Calculated properties

BaCO3 (C2/m) by AM05 (remark: doubtful: it includes the strain energy of another functional's geometry) → relative energy vs. the Pnma polymorph 28.06 meV per atom
manganese monoarsenide (P63/mmc), started as P63/mmc by MS2 (remark: doubtful: it includes the strain energy of another functional's geometry) → relative energy vs. the Pnma polymorph 10.20 meV per atom